Computed values

We ran r2SCAN on wurtzite AlN with Gd on 33.3% of the cation sites ((0001) film at -1% biaxial strain, one quasi-random Al32Gd16N48 cell, uniform polarization reversal through the layered hexagonal structure) (remark: not checked against measurements) and found that its switching barrier Eb is 415.5 meV per formula unit and its E_reversed − E_initial (dopants fixed in place) is 3.6 meV per formula unit.
We ran r²SCAN+rVV10 on GaN in the wurtzite structure (stress-free, uniform polarization reversal through the layered hexagonal structure) (remark: not checked against measurements) and found that its switching barrier Eb is 490.2 meV per formula unit.
We ran r²SCAN+rVV10 on ZnO in the wurtzite structure ((0001)-oriented film at +3% biaxial strain, lowest unconstrained polarization-switching path found for 48 formula units) (remark: not checked against measurements) and found that its switching barrier Eb is 51.7 meV per formula unit.
When polar orthorhombic HfO₂ (space group 29) with cation-site Ba at 3.12% and compensating O vacancies on 1.56% of the O sublattice ((111) film, 0% biaxial strain, Hf₃₁BaO₆₃ SQS cell, homogeneous polarization switching with polar and spacer layers interchanged) is calculated with r2SCAN (remark: not checked against measurements; another path to the same state is lower), the switching barrier Eb is 68.8 meV per formula unit.
When polar orthorhombic (Pca21) HfO2 with Ce on 12.5% of the cation sites, with the dopants filling adjacent cation planes in turn, normal to the polar phase's c axis (stress-free, Hf28Ce4O64 cell, uniform polarization reversal with oxygen crossing the cation planes, through Pbcm) is calculated with r2SCAN (remark: not checked against measurements), the switching barrier Eb is 175.9 meV per formula unit, the E_reversed − E_initial (dopants fixed in place) is -0.1 meV per formula unit and the half of the polarisation reversal 2P_s along the c-axis is 72.6 μC/cm².
When polar orthorhombic ZrO₂ (space group 29) with cation-site Sr at 3.12% and compensating O vacancies on 1.56% of the O sublattice ((111) thin film, +3% epitaxial strain, one Zr₃₁SrO₆₃ SQS supercell, lowest unconstrained path found for ferroelectric switching of 32 f.u.) is calculated with HSE06 on r²SCAN+rVV10 geometries (remark: not checked against measurements), the switching barrier Eb is 8.5 meV per formula unit.
When Mo-substituted orthorhombic Pca2_1 ZrO₂ (Mo on 6.25% of cation sites) compensated by vacancies on 3.12% of cation sites (stress-free, one Zr₂₉Mo₂O₆₄ SQS, most favourable unconstrained ferroelectric reversal path identified in a cell of 32 f.u.) is calculated with r2SCAN (remark: not checked against measurements), the switching barrier Eb is 16.6 meV per formula unit.
When the polar o-phase of Hf₀.₅Zr₀.₅O₂ (Pca2_1) with Ge substituting 6.25% of the cations and 1.56% of the O sites left vacant without charge compensation (σ = 0, Hf₁₅Zr₁₅Ge₂O₆₃ SQS (one configuration), homogeneous P reversal through Pbcm, O anions traversing the metal planes) is calculated with LDA (remark: not checked against measurements), the switching barrier Eb is 141.2 meV per formula unit, the E_reversed − E_initial (dopants fixed in place) is 5.4 meV per formula unit and the half of the polarisation reversal 2P_s along the c-axis is 71.5 μC/cm².
When wz-GaN:Ca,Ta with 16.7% Ca and 8.33% Ta as percentages of all cation sites (stress-free, one Ga₃₆Ca₈Ta₄N₄₈ SQS, homogeneous ferroelectric reversal along the path through the layered-hexagonal nonpolar reference) is calculated with LDA (remark: not checked against measurements), the switching barrier Eb is 299.3 meV per formula unit, the E_reversed − E_initial (dopants fixed in place) is 15.7 meV per formula unit and the half of the polarisation reversal 2P_s along the c-axis is 125.0 μC/cm².
When Zn-doped wurtzite GaN with 12.5% cation substitution and compensating N vacancies on 4.17% of N sites (stress-free, one Ga₄₂Zn₆N₄₆ SQS, homogeneous ferroelectric reversal along the path through the layered-hexagonal nonpolar reference) is calculated with HSE06 on r²SCAN+rVV10 geometries (remark: not checked against measurements), the switching barrier Eb is 416.2 meV per formula unit.
We ran PBEsol on polar orthorhombic (Pca21) ZrO2 with Y on 6.25% of the cation sites and compensating vacancies on 1.56% of the O sites ((001) film at 0% biaxial strain, one quasi-random Zr30Y2O63 cell, uniform polarization reversal through the tetragonal structure) (remark: not checked against measurements) and found that its switching barrier Eb is 31.4 meV per formula unit, its E_reversed − E_initial (dopants fixed in place) is 13.1 meV per formula unit and its half of the polarisation reversal 2P_s along the c-axis is 48.8 μC/cm².
We ran PBEsol on polar orthorhombic (Pca21) Hf₀.₅Zr₀.₅O₂ with Ge on 6.25% of the cation sites ((001) film, +1% biaxial strain, Hf₁₅Zr₁₅Ge₂O₆₄ SQS cell, homogeneous polarization switching with polar and spacer layers interchanged) (remark: not checked against measurements) and found that its switching barrier Eb is 7.5 meV per formula unit, its E_reversed − E_initial (dopants fixed in place) is -0.4 meV per formula unit and its half of the polarisation reversal 2P_s along the c-axis is 41.3 μC/cm².
When wurtzite AlN doped with 33.3% Ga on the cation sites (stress-free, one Al₃₂Ga₁₆N₄₈ SQS, most favourable unconstrained ferroelectric reversal path identified in a cell of 48 f.u.) is calculated with LDA (remark: not checked against measurements), the switching barrier Eb is 103.8 meV per formula unit.
When polar orthorhombic ZrO₂ (space group 29) with cation-site Al at 6.25% and compensating O vacancies on 1.56% of the O sublattice (ε = +1% (biaxial), (001) film, Zr₃₀Al₂O₆₃ SQS supercell, uniform P reversal, oxygen moving across the cation planes via a Pbcm structure) is calculated with HSE06 on r²SCAN+rVV10 geometries (remark: not checked against measurements), the switching barrier Eb is 179.8 meV per formula unit.
We ran LDA on wurtzite Zn₀.₆₇Mg₀.₃₃O doped with 8.33% Be on the cation sites (stress-free, one Zn₂₈Mg₁₆Be₄O₄₈ SQS, homogeneous ferroelectric reversal along the path through the layered-hexagonal nonpolar reference) (remark: not checked against measurements) and found that its switching barrier Eb is 80.1 meV per formula unit, its E_reversed − E_initial (dopants fixed in place) is -1.3 meV per formula unit and its half of the polarisation reversal 2P_s along the c-axis is 86.8 μC/cm².
When polar orthorhombic (Pca21) ZrO₂ (biaxial strain +2% in the (001) film plane, domain-wall-free switching through Pbcm with oxygen anions penetrating the cation planes) is calculated with LDA (remark: not checked against measurements), the switching barrier Eb is 126.2 meV per formula unit and the half of the polarisation reversal 2P_s along the c-axis is 67.5 μC/cm².
We ran PBEsol on polar orthorhombic Hf₀.₅Zr₀.₅O₂ (space group 29) with cation-site Ca at 3.12% and compensating O vacancies on 1.56% of the O sublattice (-2% biaxially strained (111) film, disorder represented by a single Zr₁₆Hf₁₅CaO₆₃ SQS, concerted polarization flip along the tetragonal pathway) (remark: not checked against measurements; the tetragonal structure is distorted) and found that its switching barrier Eb is 45.8 meV per formula unit, its E_reversed − E_initial (dopants fixed in place) is 22.8 meV per formula unit and its half of the polarisation reversal 2P_s along the c-axis is 52.5 μC/cm².
We ran r2SCAN on polar orthorhombic HfO₂ (space group 29) with cation-site Sm at 6.25% and compensating O vacancies on 1.56% of the O sublattice (stress-free, one Hf₃₀Sm₂O₆₃ SQS, most favourable unconstrained ferroelectric reversal path identified in a cell of 32 f.u.) (remark: not checked against measurements) and found that its switching barrier Eb is 53.5 meV per formula unit.
When wurtzite ZnO doped with 50% Mg on the cation sites ((0001) thin film, +2% epitaxial strain, one Zn₂₄Mg₂₄O₄₈ SQS supercell, lowest unconstrained path found for ferroelectric switching of 48 f.u.) is calculated with r²SCAN+rVV10 (remark: not checked against measurements), the switching barrier Eb is 49.2 meV per formula unit.
We ran PBEsol on wurtzite Al0.67Sc0.33N with B on 12.5% of the cation sites (stress-free, one quasi-random Al26Sc16B6N48 cell, uniform polarization reversal through the layered hexagonal structure) (remark: not checked against measurements) and found that its switching barrier Eb is 159.1 meV per formula unit and its E_reversed − E_initial (dopants fixed in place) is 39.0 meV per formula unit.
When polar orthorhombic (Pca21) Hf0.5Zr0.5O2 with Sc on 6.25% of the cation sites and compensating vacancies on 1.56% of the O sites ((111) film at +2% biaxial strain, one quasi-random Hf15Zr15Sc2O63 cell, uniform polarization reversal through the tetragonal structure) is calculated with PBEsol (remark: not checked against measurements), the switching barrier Eb is 33.8 meV per formula unit, the E_reversed − E_initial (dopants fixed in place) is 6.5 meV per formula unit and the half of the polarisation reversal 2P_s along the c-axis is 45.5 μC/cm².
When polar orthorhombic HfO₂ (space group 29) with cation-site Sr at 3.12% and compensating O vacancies on 1.56% of the O sublattice (ε = +2% (biaxial), (111) film, Hf₃₁SrO₆₃ SQS supercell, uniform P reversal, oxygen moving across the cation planes via a Pbcm structure) is calculated with r²SCAN+rVV10 (remark: not checked against measurements), the switching barrier Eb is 168.2 meV per formula unit, the E_reversed − E_initial (dopants fixed in place) is -0.4 meV per formula unit, the half of the polarisation reversal 2P_s along the c-axis is 69.6 μC/cm² and the out-of-plane Ps is 39.6 μC/cm².
When wz-AlN:Ca,Ge with 12.5% Ca and 12.5% Ge as percentages of all cation sites (stress-free, one Al₃₆Ca₆Ge₆N₄₈ SQS, most favourable unconstrained ferroelectric reversal path identified in a cell of 48 f.u.) is calculated with PBEsol (remark: not checked against measurements), the switching barrier Eb is 64.9 meV per formula unit.
We ran HSE06 on r²SCAN+rVV10 geometries on polar orthorhombic (Pca21) Hf₀.₅Zr₀.₅O₂ with Ti on 6.25% of the cation sites (-2% biaxially strained (111) film, disorder represented by a single Hf₁₅Zr₁₅Ti₂O₆₄ SQS, concerted polarization flip along the tetragonal pathway) (remark: not checked against measurements) and found that its switching barrier Eb is 36.9 meV per formula unit.
We ran r2SCAN on wurtzite GaN with Zn on 6.25% of the cation sites and Mo on 2.08% of the cation sites (stress-free, one quasi-random Ga44Zn3MoN48 cell, lowest unconstrained path found for polarization reversal in 48 formula units) (remark: not checked against measurements) and found that its switching barrier Eb is 104.0 meV per formula unit.
When wurtzite Ga₀.₇₅Sc₀.₂₅N doped with 8.33% Al on the cation sites (stress-free, one Ga₃₂Sc₁₂Al₄N₄₈ SQS, homogeneous ferroelectric reversal along the path through the layered-hexagonal nonpolar reference) is calculated with HSE06 on r²SCAN+rVV10 geometries (remark: not checked against measurements), the switching barrier Eb is 261.1 meV per formula unit.
We ran r2SCAN on wurtzite GaN doped with 16.7% Y on the cation sites (ε = -2% (biaxial), (0001) film, Ga₄₀Y₈N₄₈ SQS supercell, collective wurtzite-to-wurtzite inversion via the layered-hexagonal geometry) (remark: not checked against measurements) and found that its switching barrier Eb is 505.9 meV per formula unit and its E_reversed − E_initial (dopants fixed in place) is 4.3 meV per formula unit.
When polar orthorhombic (Pca21) HfO₂ ((111)-oriented film at 0% biaxial strain, lowest unconstrained polarization-switching path found for 32 formula units) is calculated with PBEsol (remark: not checked against measurements), the switching barrier Eb is 61.2 meV per formula unit.
When Pca21 La:HfO₂ (6.25% La on the cation sublattice, 1.56% compensating V_O on the O sublattice, dopants filling adjacent (001) cation planes in sequence) (crossing pathway (O through the cation planes, via Pbcm), uniform ferroelectric switching in a Hf₃₀La₂O₆₃ supercell at zero stress) is calculated with PBEsol (remark: not checked against measurements), the switching barrier Eb is 144.7 meV per formula unit, the E_reversed − E_initial (dopants fixed in place) is -0.1 meV per formula unit and the half of the polarisation reversal 2P_s along the c-axis is 64.0 μC/cm².
We ran LDA on wurtzite GaN doped with 33.3% Er on the cation sites (stress-free, one Ga₃₂Er₁₆N₄₈ SQS, homogeneous ferroelectric reversal along the path through the layered-hexagonal nonpolar reference) (remark: not checked against measurements) and found that its switching barrier Eb is 233.4 meV per formula unit, its E_reversed − E_initial (dopants fixed in place) is 1.2 meV per formula unit and its half of the polarisation reversal 2P_s along the c-axis is 110.4 μC/cm².
We ran LDA on wurtzite Al₀.₇₅Sc₀.₂₅N doped with 4.17% In on the cation sites (stress-free, one Al₃₄Sc₁₂In₂N₄₈ SQS, homogeneous ferroelectric reversal along the path through the layered-hexagonal nonpolar reference) (remark: not checked against measurements) and found that its switching barrier Eb is 103.9 meV per formula unit, its E_reversed − E_initial (dopants fixed in place) is 6.5 meV per formula unit and its half of the polarisation reversal 2P_s along the c-axis is 117.7 μC/cm².
We ran LDA on polar orthorhombic (Pca21) HfO2 with Ti on 6.25% of the cation sites (stress-free, one quasi-random Hf30Ti2O64 cell, uniform polarization reversal through the tetragonal structure) (remark: not checked against measurements) and found that its switching barrier Eb is 76.5 meV per formula unit, its E_reversed − E_initial (dopants fixed in place) is 1.9 meV per formula unit and its half of the polarisation reversal 2P_s along the c-axis is 57.6 μC/cm².